With r²SCAN, we obtain for Ir replacing Si in Si2CN4 (space group Aea2, orthorhombic) a d_min(Ir–C), q = -4 of 1.96 Å and an off-centre displacement of the Ir atom at charge -4 of 1.08 Å.